Calculated properties

| Formula | Space group | Theory | DOS at the Fermi level [per eV per atom] |
|---|---|---|---|
| Al2La2Se | R-3m | r²SCAN+rVV10 | 0.45 |